## Fe₂PtPd (I4/mmm, tetragonal), neutral Pd vacancy (V_Pd), supercell of 32 atoms
TPSS results
electronic DOS in a window of about ±0.4 eV centered on the Fermi energy: 0.722 states/eV per atom
DOS spin polarization near E_F: -52.56 %
total spin magnetic moment of the cell: 53.05 μB
largest local magnetic moment (spin contribution): 2.963 μB

## Cu₆GaSn (P6̄m2, hexagonal)
r2SCAN meta-GGA results
electronic DOS in a window of about ±0.4 eV centered on the Fermi energy: 0.294 states/eV per atom

## HfZrC₂ (R3̄m, rhombohedral), neutral Hf on the Zr site (Hf_Zr), supercell of 28 atoms
GGA-PBE results
electronic DOS in a window of about ±0.4 eV centered on the Fermi energy: 0.154 states/eV per atom

## Si₂CGe (R3m, rhombohedral), neutral Ge on the Si site (Ge_Si) (4-fold site), biaxial ε_∥ = +0.5%, (0001) plane in the ordered lattice's basis, cell size 28 atoms
GGA-PBE results
electronic DOS in a window of about ±0.4 eV centered on the Fermi energy: 0.202 states/eV per atom